Computed values

DD-PBE0 + transition-state theory with r2SCAN prefactors predicts that oxygen vacancy occupied by one hydrogen atom in low-density amorphous InGaZnO<sub>4</sub> (ρ = 5.24 g/cm³) (mean across sites) (remark: a learned potential made the glass; not checked against measurements) has a log10 hopping rate [s⁻¹], metal-bound H to OH, lowest-E<sub>a</sub> hop, charge state +1, 100 °C of -4.2 and a log10 hopping rate [s⁻¹], metal-bound H to OH, lowest-E<sub>a</sub> hop, charge state +1, 250 °C of 0.8.
HISS + transition-state theory with r2SCAN prefactors predicts that V_O in amorphous In-Ga-Zn-O (In:Ga:Zn = 2:1:3 at. ratio) (mean across sites) (remark: a learned potential made the glass; not checked against measurements) has a log10 vacancy hopping rate [s⁻¹], lowest-E<sub>a</sub> jump, charge +2, 100 °C of 3.9 and a log10 vacancy hopping rate [s⁻¹], lowest-E<sub>a</sub> jump, charge +2, 250 °C of 6.5.
HSE06 (relaxed in HSE06) + transition-state theory with r2SCAN prefactors gives interstitial O in amorphous In-Ga-Zn-O with an In:Ga:Zn atomic ratio of 1:3:6 (mean across sites) (remark: a learned potential made the glass; not checked against measurements; it may sooner change its charge at some sites; a lower hop is often missed) a log₁₀ of the minimum-barrier hop rate (per s) of the spare O²⁻ ion, charge -2, at 100 °C of 2.2, a log₁₀ of the minimum-barrier hop rate (per s) of the spare O²⁻ ion, charge -2, at 250 °C of 5.3 and a log₁₀ of the minimum-barrier hop rate (per s) of the spare O²⁻ ion, charge -2, at 400 °C of 6.9.
HSE06 + transition-state theory with r2SCAN prefactors predicts that single hydrogen atom at an oxygen vacancy site in amorphous In-Ga-Sn oxide, cation ratio In:Ga:Sn = 1:1:1 (mean across sites) (remark: a learned potential made the glass; not checked against measurements; in r2SCAN it would probably ionise first at some sites) has a log10 hopping rate [s⁻¹], metal-bound H to OH, lowest-E<sub>a</sub> hop, charge state +1, 100 °C of -2.4, a log10 hopping rate [s⁻¹], metal-bound H to OH, lowest-E<sub>a</sub> hop, charge state +1, 250 °C of 2.0 and a log10 hopping rate [s⁻¹], metal-bound H to OH, lowest-E<sub>a</sub> hop, charge state +1, 400 °C of 4.5.
HISS + transition-state theory with r2SCAN prefactors predicts that interstitial H in amorphous In-Sn-Zn oxide (In:Sn:Zn = 1:1:1) (mean over sites) (remark: a learned potential made the glass; not checked against measurements; in r2SCAN it would probably ionise first at some sites; a larger cell would probably lower r2SCAN's barrier at some sites) has a log10 k<sub>hop</sub>(100 °C) in s⁻¹, minimum-E<sub>a</sub> H migration between metal cations, defect charge -1 of -1.4, a log10 k<sub>hop</sub>(250 °C) in s⁻¹, minimum-E<sub>a</sub> H migration between metal cations, defect charge -1 of 2.9 and a log10 k<sub>hop</sub>(400 °C) in s⁻¹, minimum-E<sub>a</sub> H migration between metal cations, defect charge -1 of 5.2.
r2SCAN + transition-state theory predicts that interstitial O in amorphous In-Ga-O with an In/Ga atomic ratio of 2/1 (mean across sites) (remark: a learned potential made the glass; not checked against measurements; it may sooner change its charge at most sites; a lower hop is often missed) has a log10 ν for the lowest-barrier O–O bond handover to another pair of O, ν in s⁻¹, q = 0, at 100 °C of 0.1, a log10 ν for the lowest-barrier O–O bond handover to another pair of O, ν in s⁻¹, q = 0, at 250 °C of 3.8 and a log10 ν for the lowest-barrier O–O bond handover to another pair of O, ν in s⁻¹, q = 0, at 400 °C of 5.9.
HSE06 + transition-state theory with r2SCAN prefactors predicts that interstitial H in amorphous In-Ta-O with an In/Ta atomic ratio of 5/1 (mean across sites) (remark: a learned potential made the glass; not checked against measurements; in r2SCAN it would probably ionise first at most sites) has a log10 k<sub>hop</sub>(100 °C) in s⁻¹, minimum-E<sub>a</sub> H migration between metal cations, defect charge -1 of 0.1, a log10 k<sub>hop</sub>(250 °C) in s⁻¹, minimum-E<sub>a</sub> H migration between metal cations, defect charge -1 of 3.9 and a log10 k<sub>hop</sub>(400 °C) in s⁻¹, minimum-E<sub>a</sub> H migration between metal cations, defect charge -1 of 6.0.